Calculated properties

formula	symmetry	functional	shear modulus G [GPa]	Young's modulus of elasticity [GPa]	Poisson's ratio σ	crystal density [g/cm^3]	modulus of hydrostatic compression [GPa]	universal anisotropy factor AU
PrSiP3	Pna21	r2SCAN	43.8	108	0.23	4.02	66.2	0.32